{"formula": "amorphous form of InGaZnO4", "case": "O atom (bonded to 3 In and 1 Zn; 3.79 Å from the defect) at interstitial H (charge -1; as H on metal; nearest metals Ga at 1.6 Å, Zn at 1.8 Å, Ga at 2.9 Å, In at 3.0 Å and Ga at 3.2 Å)", "xc": "HSE06 on r2SCAN geometries", "remark": "such values missed their lab check; a learned potential made the glass; usually not the lowest form at this charge", "¹⁷O quadrupolar coupling constant C_Q [MHz]": -3.56}